First-principles data

r2SCAN+rVV10 gives monoclinic PdHfSe₄ (P2/m, #10) (on the lattice of HfPdTe4) an average nearest-neighbor distance of 2.622 Å and a ⟨dNN⟩ (Se site, 3-fold coordination) of 2.667 Å.
r2SCAN meta-GGA gives orthorhombic Ti₂La₂O₇ (Cmc2₁, #36) (+3.6% shear strain between [010] and [100]) an average nearest-neighbor distance of 1.969 Å, a minimum first-shell distance around La of 2.412 Å and a longest La–neighbour distance in the first coordination sphere of 3.100 Å.
GGA-PBEsol gives rhombohedral BiAlO3 (R3c) (-3% biaxial strain in the (0001) plane, other dimensions held) an average nearest-neighbor distance of 1.951 Å, a minimum first-shell distance around Al of 1.851 Å and a longest Al–neighbour distance in the first coordination sphere of 1.919 Å.
r2SCAN meta-GGA gives orthorhombic ZrHfN (Cmmm, #65) (+2% uniaxial strain along [010], other dimensions held) an average nearest-neighbor distance of 2.252 Å, a minimum first-shell distance around N of 2.234 Å and a longest N–neighbour distance in the first coordination sphere of 2.317 Å.
GGA-PBEsol gives cubic Ag₂O (-1.5% biaxial strain in the (001) plane, other dimensions held) an average nearest-neighbor distance of 2.017 Å, a minimum first-shell distance around O of 2.017 Å and a longest O–neighbour distance in the first coordination sphere of 2.017 Å.
r2SCAN meta-GGA predicts that an isolated sheet of ReWTe₄ has an average nearest-neighbor distance of 2.695 Å, a geometric thickness (center to center of the outermost atoms) of 3.997 Å, a unit cell dimension a of 3.411 Å, a lattice parameter b of 6.312 Å and a ⟨dNN⟩ (Te site, 3-fold coordination) of 2.741 Å.
DFT-LDA predicts that trigonal SnSi₃Ge₄ (P3m1, #156) (+1.5% shear strain between [0001] and [1-100]) has an average nearest-neighbor distance of 2.412 Å, a minimum first-shell distance around Sn of 2.525 Å and a longest Sn–neighbour distance in the first coordination sphere of 2.575 Å.
r2SCAN+D3(BJ) gives trigonal MoSeS (P3̄m1, #164) (-1.5% uniaxial strain along [11-20], other dimensions held) an average nearest-neighbor distance of 2.455 Å, a minimum first-shell distance around Se of 2.505 Å and a longest Se–neighbour distance in the first coordination sphere of 2.514 Å.
r2SCAN meta-GGA predicts that a sheet of LaTe3 (on the lattice of ThTe3) has an average nearest-neighbor distance of 2.972 Å, a geometric thickness (center to center of the outermost atoms) of 7.475 Å and a ⟨dNN⟩ (La site, 8-fold coordination) of 3.313 Å.
GGA-PBEsol predicts that PtCd3Se3Te (P4/mmm) (on the lattice of PtGe3Se3Te) has an average nearest-neighbor distance of 2.726 Å and a ⟨dNN⟩ (Cd site, 6-fold coordination) of 2.754 Å.
r2SCAN meta-GGA predicts that monoclinic AlInAsSb (Pm, #6) (on the lattice of InGaAsSb) has an average nearest-neighbor distance of 2.580 Å and a ⟨dNN⟩ (Al site, 4-fold coordination) of 2.590 Å.
GGA-PBEsol predicts that trigonal Cu₅Pt (P3̄m1, #164) (on the lattice of NiCu5) has an average nearest-neighbor distance of 2.457 Å and a ⟨dNN⟩ (Pt site, 12-fold coordination) of 2.567 Å.
r2SCAN meta-GGA predicts that tetragonal ZnLiH₂ (P4/mmm, #123) (on the lattice of AgZnH2) has an average nearest-neighbor distance of 1.912 Å and a ⟨dNN⟩ (Li site, 8-fold coordination) of 2.672 Å.
GGA-PBEsol predicts that CuSe2 (Pnnm) (+1.6% biaxial strain in the (001) plane, other dimensions held) has an average nearest-neighbor distance of 2.429 Å, a minimum first-shell distance around Se of 2.372 Å and a longest Se–neighbour distance in the first coordination sphere of 2.573 Å.
GGA-PBEsol predicts that an isolated sheet of Sn₂Ge₂S₄TeSe₃ (+0.8% biaxial strain in its plane) has an average nearest-neighbor distance of 2.538 Å, a geometric thickness (center to center of the outermost atoms) of 3.308 Å and a longest Ge–neighbour distance in the first coordination sphere of 2.737 Å.
r2SCAN meta-GGA predicts that monoclinic HgZnCd₄Te₆ (Pm, #6) (+2.25% uniaxial strain along [010], other dimensions held) has an average nearest-neighbor distance of 2.793 Å, a minimum first-shell distance around Te of 2.670 Å and a longest Te–neighbour distance in the first coordination sphere of 2.883 Å.
GGA-PBEsol predicts that orthorhombic MoW₃GeSi₇ (Imm2, #44) (+2.4% biaxial strain in the (001) plane, other dimensions held) has an average nearest-neighbor distance of 2.595 Å, a minimum first-shell distance around W of 2.623 Å and a longest W–neighbour distance in the first coordination sphere of 2.698 Å.
GGA-PBEsol predicts that CdSe (P63mc) (on the lattice of CdS) has an average nearest-neighbor distance of 2.519 Å and a ⟨dNN⟩ (Se site, 4-fold coordination) of 2.519 Å.
r2SCAN meta-GGA predicts that orthorhombic ZnSrF₄ (Cmc2₁, #36) (on the lattice of BaZnF4) has an average nearest-neighbor distance of 2.099 Å and a ⟨dNN⟩ (Sr site, 9-fold coordination) of 2.676 Å.
GGA-PBEsol predicts that tetragonal VTiHfN₃ (I4mm, #107) (+1% biaxial strain in the (001) plane, other dimensions held) has an average nearest-neighbor distance of 2.058 Å, a minimum first-shell distance around Ti of 1.995 Å and a longest Ti–neighbour distance in the first coordination sphere of 2.290 Å.
GGA-PBEsol predicts that monoclinic ZrAl₂Ba₃O₈ (Cm, #8) (on the lattice of Ba3Al2TiO8) has an average nearest-neighbor distance of 2.045 Å and a ⟨dNN⟩ (Zr site, 5-fold coordination) of 2.260 Å.
r2SCAN meta-GGA gives hexagonal VTaN₂ (P6̄m2, #187) (+2% biaxial strain in the (0001) plane, other dimensions held) an average nearest-neighbor distance of 2.156 Å, a minimum first-shell distance around V of 2.135 Å and a longest V–neighbour distance in the first coordination sphere of 2.135 Å.
GGA-PBEsol gives rhombohedral Pd₃TeO₆ (R3, #146) (on the lattice of Co3TeO6) an average nearest-neighbor distance of 1.984 Å and a ⟨dNN⟩ (Pd site, 6-fold coordination) of 2.041 Å.
GGA-PBE gives CuInSe2 (P-4m2) (+3% uniaxial strain along [001], other dimensions held) an average nearest-neighbor distance of 2.525 Å, a minimum first-shell distance around Cu of 2.473 Å and a longest Cu–neighbour distance in the first coordination sphere of 2.473 Å.
GGA-PBE predicts that hexagonal WN₂ (P6₃/mmc, #194) (+2.4% uniaxial strain along [0001], other dimensions held) has an average nearest-neighbor distance of 1.663 Å, a minimum first-shell distance around W of 2.123 Å and a longest W–neighbour distance in the first coordination sphere of 2.123 Å.
GGA-PBEsol gives tetragonal Nb₃W (P4/mmm, #123) (on the lattice of WMo3) an average nearest-neighbor distance of 2.716 Å and a ⟨dNN⟩ (Nb site, 8-fold coordination) of 2.716 Å.
GGA-PBE gives a sheet of TaMoTe4 (+3% biaxial strain in its plane) an average nearest-neighbor distance of 2.782 Å, a geometric thickness (center to center of the outermost atoms) of 3.622 Å, a minimum first-shell distance around Te of 2.775 Å and a longest Te–neighbour distance in the first coordination sphere of 2.823 Å.
GGA-PBEsol predicts that an isolated sheet of In₂SeS has an average nearest-neighbor distance of 2.575 Å, a geometric thickness (center to center of the outermost atoms) of 5.246 Å, a unit cell dimension a of 3.908 Å and a ⟨dNN⟩ (In site, 4-fold coordination) of 2.623 Å.
GGA-PBE gives beta-Ge3N4 (P63/m) (+1.6% uniaxial strain along [0001], other dimensions held) an average nearest-neighbor distance of 1.862 Å, a minimum first-shell distance around N of 1.856 Å and a longest N–neighbour distance in the first coordination sphere of 1.872 Å.
GGA-PBEsol gives CuInAsCl (I212121) (+3.6% biaxial strain in the (001) plane, other dimensions held) an average nearest-neighbor distance of 2.463 Å, a minimum first-shell distance around Cu of 2.348 Å and a longest Cu–neighbour distance in the first coordination sphere of 2.540 Å.
GGA-PBEsol gives CuAlAsCl (R3m) (+2.4% biaxial strain in the (0001) plane, other dimensions held) an average nearest-neighbor distance of 2.333 Å, a minimum first-shell distance around Al of 2.358 Å and a longest Al–neighbour distance in the first coordination sphere of 2.437 Å.
GGA-PBEsol predicts that CoPdB (Ima2) (on the lattice of CoNiB) has an average nearest-neighbor distance of 2.056 Å and a ⟨dNN⟩ (Pd site, 15-fold coordination) of 2.437 Å.